Crystal & Space group & System & Functional & Remark & Total spin moment per cell [Bohr magnetons] & Maximum local spin moment [Bohr magnetons] \\
\hline
wolframite-type NiMoO₄ & - & Ca_{Mo}, 12.5% Ca & DFT (LDA) & not the ground state & 12 & 1.434 \\
Cs2LuAgCl6 & Fm-3m & neutral Cs vacancy, 40-atom cell & MS0 & - & 0.999 & 0.125 \\
HfV₂WO₁₀ & No. 75 & neutral Va_{O} (next to 1 V), 28-atom cell & vdW-DF-cx & - & 2 & 0.757 \\
CrPO₄F & No. 15 & Cl_{O} (site 1 of 2), 1 in 16 & r2SCAN+rVV10 & - & 9 & 2.107 \\